r2SCAN+rVV10 gives the (211) surface of Tl2PdBr4 in P4/mmm a surface energy of 0.25 J/m².
r2SCAN+U+rVV10 gives the (31-1) surface of MoGaO4 in C2/m a surface energy of 1.32 J/m².